Computed values

compound, symmetry, functional, resistivity at 300 K [μΩ cm]
YH, P3̄m1, DFT (PBEsol), 26
Zr₂SiAsSe₂, P4̄m2, r2SCAN meta-GGA, 36
BaIn₂, Imma, r2SCAN meta-GGA, 44
TiNbB₄, P6/mmm, DFT (PBEsol), 5